Computed values

| Crystal | Space group | Method | Density [g/cm³] | Energy above competing phases [meV/atom] | Cohesive energy [eV/atom] |
|---|---|---|---|---|---|
| SrCa₂AlO₄F | I4/mcm | DFT (r2SCAN) | 4.07 | 5 | 5.85 |